Computed values

diamond cubic Si (Fd-3m), interstitial Zr, charge 0, spin 1, about C3v symmetry, nucleus: Si with 4 Si at 2.31 to 2.49 Å and 1 Zr at 2.48 Å, 2.48 Å from the atom with the most spin
functional: PBEsol on HSE06 geometries
remark: the ground state is unsure; not fully relaxed
net spin on the atom (in its Voronoi cell): 0.038 electrons

beta-Si3N4, Mn incorporated on the Si sublattice, charge 0, spin 3/2, about Cs symmetry, nucleus: Si with 4 N at 1.73 to 1.75 Å, 3.1 Å from the atom with the most spin, mean of 2 alike
functional: PBEsol on HSE06 geometries
net spin on the atom (in its Voronoi cell): 0.011 electrons

baddeleyite-type HfO2, Sc incorporated on the Hf sublattice, charge 0, spin 1/2, about C1 symmetry, nucleus: Hf with 7 O at 2.03 to 2.21 Å, 2.14 Å from the atom with the most spin
functional: DD-PBE0 on HSE06 geometries
remark: a lower, rearranged state exists
net spin on the atom (in its Voronoi cell): -0.013 electrons

quartz (SiO2) (P3_221), F in an interstitial position, charge 0, spin 1/2, about C1 symmetry, nucleus: Si with 4 O at 1.61 to 1.62 Å, 6.52 Å from the atom with the most spin
functional: DD-PBE0 on HSE06 geometries
net spin on the atom (in its Voronoi cell): 0.000 electrons

4H-SiC (P63mc), O on C's site next to interstitial F, 4H polytype, charge 0, spin 1/2, on the quasi-cubic site of C, about Cs symmetry, nucleus: Si with 3 C at 1.84 to 1.85 Å and 1 F at 1.98 Å, with the most spin
functional: PBEsol on HSE06 geometries
net spin on the atom (in its Voronoi cell): 0.249 electrons